compound	case	theory	remark	minimum center–ligand bond length r(Mg–C) [Å]	maximum Mg–C distance (central atom to ligand) [Å]	angle at Mg between C and the center of the Cp ring [°]
gaseous MgCp(tBu)⁻	doublet, anion of: (tert-butyl)(cyclopentadienyl)magnesium	ωB97X-D3(BJ)	the ion is at best metastable	2.188	2.496	124